First-principles data

Within hybrid DFT (HSE06), an O vacancy with added Cl near the interface of amorphous La2O3 on amorphous SiO2 (1.8 Å into the amorphous La2O3 from interface 1) (remark: one site in one model; shallow levels aren't counted; includes a wider rearrangement of the stack) is found to have an equilibrium trap charge state with E_F at E_v of a-La2O3 of 1 e and a stable charge state with the Fermi level at the conduction band minimum of a-La2O3 of -1 e.